Computed values

Within r2SCAN+rVV10 shifted to the HSE06 gap, Cs2CeI6 (No. 225) is found to have a direct absorption at 589 nm of 6.5 per μm and an efficiency of an ideal solar cell 0.5 μm thick by direct absorption of 19.5 %.

Within DFT (r2SCAN), YPt2Zn9 (No. 141) is found to have a permittivity at 633 nm (ε1) of -8.3 and a permittivity at 633 nm (ε2) of 24.

NaTl2MoCl6 (No. 166) was studied in r2SCAN+U+rVV10, where its energy above hull equals 5 meV/atom, its density equals 4.53 g/cm³ and its formation energy with spin-orbit coupling equals -1.377 eV/atom.

Mg5ZnIn2 (No. 194) was studied in DFT (r2SCAN), where its mean Bader charge (Mg) equals 1.38 e, its mean Bader charge (Zn) equals -2.21 e and its mean Bader charge (In) equals -2.35 e.

Hf2Fe2Co5 (No. 69) was studied in DFT (r2SCAN), where its magnetisation equals 1.13 T and its spin polarisation at Fermi level equals -38 %.

The 119Sn Mössbauer resonance in AcInSn2Br8 (No. 2) was studied in r2SCAN+rVV10, where its isomer shift against CaSnO3 or SnO2 (Sn) equals 3.97 mm/s, its quadrupole splitting (Sn) equals 0.84 mm/s, its field gradient Vzz (Sn) equals -10.2 ×10²¹ V/m² and its field gradient's asymmetry (Sn) equals 0.15.

Within DFT (r2SCAN), o-ZrRuP is found to have a mean interband ε2 from 800 to 2500 nm of 21.

MgGa2Se4 (R-3m) was studied in r2SCAN+rVV10, where its shear modulus equals 20.6 GPa, its Young's modulus equals 52.2 GPa, its Poisson ratio equals 0.27, its density equals 4.74 g/cm³, its hydrostatic bulk modulus equals 34.3 GPa and its universal anisotropy index equals 1.2.